DFT (PBEsol) run on GaAlP2 (P-4m2), +2.4% (110) biaxial strain, out-of-plane dimension fixed finished: average distance from each atom to its closest neighbor = 2.399 Å, minimum first-shell distance around Al = 2.401 Å, longest Al bond length in the first coordination shell = 2.401 Å